Within HSE06, Si-site Ti neighboring Si-site B (Ti(Si)–B(Si)) in β-Si3N4 (minimum-energy configuration at every charge state) (remark: not checked against measurements) is found to have a relaxation volume in charge state 0 of -0.4 Å³. Within RPBE on rescaled r2SCAN geometries, one Cl atom captured by the N monovacancy in cubic WN (Pm-3m, no. 221) (4 W and 8 N around the Cl atom, energy to form the vacancy counted, Cl2 gas as the Cl source, removed N placed in a pure N reservoir) (remark: not checked against measurements) is found to have a heat of solution without zero-point correction of 2.89 eV and a solution energy including r2SCAN zero-point energy of 2.93 eV. the pre-reaction complex of the gas-phase silylation MoBr4 + Si2Cl6 → Mo(SiCl3)Br3 + SiBrCl3 (in the S = 1 spin state) was studied in r2SCAN-D4//ωB97X-D3(BJ) (remark: not checked against measurements), where its enthalpy relative to the separated reactants at 298 K equals -9.2 kJ/mol. Within r2SCAN-D4//ωB97X-D3(BJ), the reactant complex of the gas-phase oxidative addition Rh(acac) + HBr → RhH(acac)Br (triplet; acac: acetylacetonate) (remark: not checked against measurements; a ground state's spin is unsure) is found to have an enthalpy relative to the separated reactants at 298 K of -74.4 kJ/mol. the reaction RhCp(CO)2* → RhCp(CO)* + CO* on Rh(100) was studied in harmonic transition-state theory on optB88-vdW//rev-vdW-DF2 (remark: the same calculation in rev-vdW-DF2 missed its lab check on barriers; a ligand is bound by another atom than usual; an adsorbate's ring lies on the surface, and has nearly left its metal), where its log10 k_b (s⁻¹ per site, unit coverages) at 300 °C equals 8.3. Within LAK on r2SCAN geometries, an In atom (bonded to 5 O at 2.07 to 2.19 Å) in amorphous In-Zn oxide (In:Zn = 1:2) (defect-free, quenched sample 3) (remark: such values missed their lab check, which had only other elements; a learned potential made the glass) is found to have a ¹¹⁵In quadrupolar coupling constant C_Q of 284 MHz. Within rev-vdW-DF2, WF6 adsorbed on the W-precovered (18.5 nm⁻²), Si-terminated (112) surface of tetragonal WSi2 (slab area 1.24 × 10⁻¹⁴ cm² per cell) (remark: this method missed its lab check on clean surfaces; an adsorbed state may be short-lived; it may split as it lands; the layer is metastable) is found to have an adsorption energy E_ads (negative = bound) of -4.60 eV. Within LC-ωPBE-D3(BJ)/SMD//B3LYP-D4, the aqueous reaction of water with the SiO2 model cluster Si(OH)3-OSi(OSiH3)3 that breaks the Si–O bond (associative mechanism, in pure water, 3 extra water molecules treated explicitly) (remark: this method missed its lab check; in ωB97M-V/SMD it lies below a neighboring minimum, so is no barrier from that side) is found to have a G(TS1) − G(separated reactants) for Si–O formation at 25 °C of 53.1 kJ/mol, a free energy of the hydrogen-transfer transition state TS2 with respect to the isolated reactants at 25 °C of 72.5 kJ/mol and a ΔG(TS4) vs. separated reactants (Si–O cleavage, 25 °C) of 76.5 kJ/mol.